DFT results

formula & case & method & highest Hirshfeld spin population on one cyclopentadienyl ligand & Hirshfeld atomic spin population of each F \\
\hline
gaseous HfCp2F2⁺ & doublet, cation of: bis(cyclopentadienyl)difluorohafnium & ωB97X-D3(BJ) & 0.68 & 0.02 \\